- clean GaAs(110), reaction Zn (adatom) + Ga (top layer) → Zn (top layer) + Ga (adatom) (incorporation of an adatom), 1.35 nm² cell: r2SCAN+rVV10 (remark: not checked against measurements) incorporation energy E_inc, negative for favourable incorporation -0.24 eV
- clean Si(001)-2×1, strained by +3.0% in its plane, reaction Bi (adatom) + Si (top layer) → Bi (top layer) + Si (adatom) (incorporation of an adatom), 2.51 nm² cell: HSE06-D3(BJ)//r2SCAN+rVV10 (remark: not checked against measurements; a bare dimer is flat rather than buckled in some state; on this stretched face a flat dimer may be lower) incorporation energy E_inc, negative for favourable incorporation -0.18 eV
- clean Si(001)-(2×1) with a top layer of As, reaction N (adatom) + As (top layer) → N (top layer) + As (adatom) (incorporation of an adatom), surface cell area 2.36 nm²: RPBE//r2SCAN+rVV10 (remark: not checked against measurements) incorporation energy E_inc, negative for favourable incorporation -1.05 eV